Formula, Space group, System, Functional, DOS within ~0.2 eV of E_F [states/eV per atom], Spin polarization ratio near the Fermi energy [%], Maximum local spin moment [μB]
monoclinic CoCu, "P2/m, No. 10", "(001) facet, thickness t = 6.1 Å", WC, 0.999, -67.86, 1.697